Calculated properties

At the r2SCAN on HSE06 geometries level, the complex formed by a S substitutional on As and a N substitutional on As (S<sub>As</sub>–N<sub>As</sub>) in zinc-blende GaAs in F-43m (charge 0, spin 1/2, about Cs symmetry, nucleus: Ga with 1 S at 2.42 Å and 3 As at 2.44 to 2.45 Å, 4.46 Å from the atom with the most spin) (remark: this charge is never the stable one; probably depends on the cell's size; rough, as it's sensitive to the k-mesh; the isotropic part lacks core polarization; in a test radical the isotropic part was over 25% off the all-electron value) shows an isotropic ⁶⁹Ga hyperfine coupling a of 182 MHz and an axial ⁶⁹Ga hyperfine coupling b (A∥ = a + 2b) of 5.55 MHz. At the PBEsol on HSE06 geometries level, Al on Ga's site next to Mn on Ga's site in wurtzite GaN in P63mc (charge -1, spin 5/2, about C1 symmetry, nucleus: Ga with 4 N at 1.90 to 1.96 Å, 3.18 Å from the atom with the most spin) (remark: the isotropic part lacks core polarization) shows an isotropic ⁶⁹Ga hyperfine coupling a of 12.0 MHz and an axial ⁶⁹Ga hyperfine coupling b (A∥ = a + 2b) of 0.57 MHz. At the r2SCAN on HSE06 geometries level, the complex formed by a N substitutional on O and a Mg substitutional on Ga (N<sub>O</sub>–Mg<sub>Ga</sub>) in beta-Ga<sub>2</sub>O<sub>3</sub> (charge +3, spin 1/2, on the O site with 3 Ga at a mean 1.91 Å and the Ga site with 6 O at a mean 2.00 Å, about C1 symmetry, nucleus: Ga with 3 O at 1.78 to 1.81 Å and 1 N at 2.17 Å, 2.17 Å from the atom with the most spin) (remark: the isotropic part lacks core polarization; in a test radical the isotropic part was over 25% off the all-electron value) shows an isotropic ⁶⁹Ga hyperfine coupling a of -32.4 MHz and an axial ⁶⁹Ga hyperfine coupling b (A∥ = a + 2b) of 3.32 MHz. At the DD-PBE0 on HSE06 geometries level, a Hf substitutional on Ga (Hf<sub>Ga</sub>) in zinc-blende GaP in F-43m (charge 0, spin 1/2, about D2 symmetry, nucleus: Ga with 4 P at 2.35 to 2.36 Å, 3.9 Å from the atom with the most spin, mean of 4 alike, the lower in isotropic coupling's size of 2 such) (remark: the isotropic part lacks core polarization) shows an isotropic ⁶⁹Ga hyperfine coupling a of 21.4 MHz and an axial ⁶⁹Ga hyperfine coupling b (A∥ = a + 2b) of 0.31 MHz.